crystal & space group & functional & theoretical electronic band gap [eV] \\
\hline
RbBiO3 & Pm-3m, No. 221 & LDA & 0.00 \\